Simulation summary

orthorhombic PbSi$_5$Ge$_6$ in Pmm2, No. 25
functional: DFT-PBEsol
volume per atom: 22.6 Å3/atom

rhombohedral Mg$_4$Zn$_3$O$_7$ in R3m, No. 160
functional: rigid-ion Morse (force field)
volume per atom: 9.3 Å3/atom

FeCoNi in I4mm
functional: DFT-PBE
volume per atom: 11.2 Å3/atom

SiSn in Cm, +1.5% biaxial strain in the (001) plane
functional: DFT-r2SCAN
volume per atom: 27.4 Å3/atom